DFT results

RuNi, film with its surfaces parallel to the (100) planes, ~8 Å slab cut parallel to the {111} planes of the cubic parent structure / DFT-LDA / a-axis length 2.574 angstrom / unit-cell parameter b 4.350 angstrom / average nearest-neighbour interatomic distance 2.504 angstrom / out-of-plane distance between the outermost atoms 6.255 angstrom
PtPd2NiSi4 [Pm, no. 6], substitutional Au impurity at the Pd site (Au_Pd) (next to 2 Pd, 2 Pt and 6 Si), x_Au = 12.5% / DFT (PBEsol) / a-axis length 5.510 angstrom / unit-cell parameter b 3.460 angstrom / unit-cell edge length c 5.924 angstrom / average bond length at the dopant site (10 nearest neighbors) 2.706 angstrom / volume change per atom 0.949 %
TaSiAs [P4/nmm, no. 129] / DFT (PBE) / a-axis length 3.516 angstrom / unit-cell edge length c 7.935 angstrom; vs measured: a = 3.499, c = 7.857 Å (tetragonal)
RuRhCoAl3 [Amm2, no. 38] / DFT (PBEsol) / a-axis length 2.950 angstrom / unit-cell parameter b 4.130 angstrom / unit-cell edge length c 12.37 angstrom / mass density 7.575 g/cc / average nearest-neighbour interatomic distance 2.504 angstrom / minimum distance between any two atoms 2.492 angstrom
HfZr3CN3 [I4mm, no. 107], substitutional O impurity at the N site (O_N) (next to 1 Hf and 5 Zr), x_O = 8.33% / DFT (PBEsol) / a-axis length 4.564 angstrom / unit-cell edge length c 9.166 angstrom / average bond length at the dopant site (6 nearest neighbors) 2.349 angstrom / volume change per atom 0.078 %
WMoO6 [P4/n, no. 85], substitutional Ta impurity at the Mo site (Ta_Mo), 1/4 substitution / DFT (PBEsol) / a-axis length 5.338 angstrom / unit-cell edge length c 7.896 angstrom / average bond length at the dopant site (5 nearest neighbors) 1.926 angstrom / volume change per atom 4.362 %
Y4AsO4Cl [P2/m, no. 10] / DFT (PBE) / a-axis length 6.632 angstrom / unit-cell parameter b 3.854 angstrom / unit-cell edge length c 6.819 angstrom
InCl [Cmcm], S substituting for Cl, 1 in 12 / DFT (r2SCAN) / a-axis length 4.363 angstrom / unit-cell parameter b 12.02 angstrom / unit-cell edge length c 4.248 angstrom / average bond length at the dopant site (5 nearest neighbors) 2.820 angstrom / volume change per atom -5.278 %
Ti3CrN4 [Pm-3m], Cl substituting for N (next to 6 Ti), 25% Cl / DFT (PBEsol) / a-axis length 4.392 angstrom / average bond length at the dopant site (6 nearest neighbors) 2.241 angstrom / volume change per atom 16.34 %
Cu2SeTe [Pmm2] / PBE+D3(BJ) / a-axis length 3.047 angstrom / unit-cell parameter b 3.949 angstrom / unit-cell edge length c 6.432 angstrom / mass density 7.158 g/cc / average nearest-neighbour interatomic distance 2.482 angstrom / mean layer spacing 6.432 angstrom
CdMgTe2 [P3m1, no. 156] / DFT (PBE) / a-axis length 4.647 angstrom / unit-cell edge length c 7.581 angstrom
GaAl7 [Cmmm, no. 65] / DFT (PBEsol) / a-axis length 8.220 angstrom / unit-cell parameter b 11.37 angstrom / unit-cell edge length c 2.805 angstrom
In, film with its surfaces parallel to the (0001) planes, with a thickness of about 14 Å / DFT (PBE) / a-axis length 3.383 angstrom / average nearest-neighbour interatomic distance 3.364 angstrom
Ge2SbGaTe5 [P3m1], P substituting for Te (next to 3 Ge and 3 Sb), 5% P / rev-vdW-DF2 / a-axis length 4.173 angstrom / unit-cell edge length c 16.67 angstrom / average bond length at the dopant site (6 nearest neighbors) 2.814 angstrom / volume change per atom -1.585 %
anti-ThCr2Si2-type La2BiO2, substitutional Ba impurity at the La site (Ba_La), 1/10 substitution / DFT (PBEsol) / a-axis length 4.048 angstrom / unit-cell edge length c 14.43 angstrom / average bond length at the dopant site (4 nearest neighbors) 2.586 angstrom / volume change per atom 3.748 %
Pt2Ni2Cd3Sn3 [Pm, no. 6] / DFT (PBE) / a-axis length 5.500 angstrom / unit-cell parameter b 4.487 angstrom / unit-cell edge length c 7.919 angstrom / mass density 10.20 g/cc / average nearest-neighbour interatomic distance 2.674 angstrom / β (conventional cell) 90.12 °
NbMo3S8 [Pmm2, no. 25], substitutional Al impurity at the Mo site (Al_Mo) (site 1 of 3), 1/6 substitution / r2SCAN+D3(BJ) / a-axis length 3.246 angstrom / unit-cell parameter b 12.11 angstrom / unit-cell edge length c 5.626 angstrom / average bond length at the dopant site (6 nearest neighbors) 2.417 angstrom / volume change per atom 1.666 %
SnGeSe2 [Pmc21, no. 26] / rev-vdW-DF2 / a-axis length 4.025 angstrom / unit-cell parameter b 4.465 angstrom / unit-cell edge length c 11.32 angstrom / mass density 5.703 g/cc / average nearest-neighbour interatomic distance 2.634 angstrom / mean layer spacing 5.659 angstrom
SrAuSi3 [I4mm], Pd substituting for Au, under +0.75% of biaxial strain in the (001) plane (on the ordered crystal's own axes), 1 in 9 / DFT (PBEsol) / a-axis length 4.413 angstrom / unit-cell edge length c 9.774 angstrom / average bond length at the dopant site (5 nearest neighbors) 2.429 angstrom / volume change per atom -0.113 %
wurtzite BP, substitutional Ge impurity at the P site (Ge_P), 1/18 substitution / DFT (PBEsol) / a-axis length 3.185 angstrom / unit-cell edge length c 5.299 angstrom / average bond length at the dopant site (4 nearest neighbors) 2.051 angstrom / volume change per atom 0.765 %
MgZnTe2 [R3m, no. 160], substitutional Li impurity at the Zn site (Li_Zn), 1/7 substitution / DFT (PBEsol) / a-axis length 4.400 angstrom / unit-cell edge length c 21.97 angstrom / average bond length at the dopant site (4 nearest neighbors) 2.732 angstrom / volume change per atom 0.237 %
In5As4Sb [R3m, no. 160], substitutional Mg impurity at the In site (Mg_In) (site 1 of 5), x_Mg = 6.67% / DFT (PBEsol) / a-axis length 4.363 angstrom / unit-cell edge length c 53.33 angstrom / average bond length at the dopant site (4 nearest neighbors) 2.611 angstrom / volume change per atom -0.583 %
W [Im-3m], V substituting for W, 1 in 32 / DFT (PBEsol) / a-axis length 3.148 angstrom / average bond length at the dopant site (8 nearest neighbors) 2.709 angstrom / volume change per atom -0.499 %
Mg2STe [Cm, no. 8] / DFT (PBE) / a-axis length 15.81 angstrom / unit-cell parameter b 4.338 angstrom / unit-cell edge length c 7.456 angstrom / mass density 3.065 g/cc / average nearest-neighbour interatomic distance 2.563 angstrom / β (conventional cell) 118.1 °
MnS [R-3m, no. 166] / DFT (PBEsol) / a-axis length 3.575 angstrom / unit-cell edge length c 8.654 angstrom
ScGeSbTe4 [R3m, no. 160], substitutional Ga impurity at the Ge site (Ga_Ge), 1/4 substitution / rev-vdW-DF2 / a-axis length 4.170 angstrom / unit-cell edge length c 41.28 angstrom / average bond length at the dopant site (6 nearest neighbors) 2.932 angstrom / volume change per atom -0.693 %
CuGaS2 [R-3m, no. 166], substitutional Sn impurity at the Ga site (Sn_Ga), 1/7 substitution / DFT (r2SCAN) / a-axis length 3.558 angstrom / unit-cell edge length c 17.48 angstrom / average bond length at the dopant site (6 nearest neighbors) 2.624 angstrom / volume change per atom 2.312 %
ZnAlGaSe4 [I-4, no. 82], substitutional Ge impurity at the Ga site (Ge_Ga), 1/5 substitution / DFT (r2SCAN) / a-axis length 5.567 angstrom / unit-cell edge length c 11.02 angstrom / average bond length at the dopant site (4 nearest neighbors) 2.542 angstrom / volume change per atom 0.690 %
Cu2InGaSe4 [I-4, no. 82], substitutional Ge impurity at the Ga site (Ge_Ga), 1/4 substitution / DFT (PBEsol) / a-axis length 5.681 angstrom / unit-cell edge length c 11.37 angstrom / average bond length at the dopant site (4 nearest neighbors) 2.549 angstrom / volume change per atom 1.032 %
Co [Fm-3m, no. 225], Zn on a lattice site (Zn_Co), 1/27 substitution / DFT (PBEsol) / a-axis length 3.473 angstrom / average bond length at the dopant site (12 nearest neighbors) 2.498 angstrom / volume change per atom 0.650 %
spinel CdGa2O4, substitutional Al impurity at the Ga site (Al_Ga), 1/8 substitution / DFT (PBE) / a-axis length 8.718 angstrom / average bond length at the dopant site (6 nearest neighbors) 1.964 angstrom / volume change per atom -1.181 %
Ba2ZrTiO6 [Amm2, no. 38], substitutional Ta impurity at the Ti site (Ta_Ti), 1/4 substitution / DFT (PBE) / a-axis length 8.231 angstrom / unit-cell parameter b 5.896 angstrom / unit-cell edge length c 5.898 angstrom / average bond length at the dopant site (4 nearest neighbors) 2.003 angstrom / volume change per atom -0.416 %